Simulation summary

Ge4SSe3, Ga substituting for Ge (site 3 of 4) in a sheet, 1 in 16 by HISS => VBM depth below vacuum 4.52 eV